- orthorhombic Ge1 O4 Sn1 in Pmn21, #31: HSE06@PBE calculated max. energy gap near EF 2.788 eV, calculated energy separation between the highest filled and lowest empty states 2.788 eV
- rhombohedral Ba1 Fe2 Hf1 O6 in R3, #146: GGA-PBE maximum spin magnetic moment on a single atom 3.737 Bohr magnetons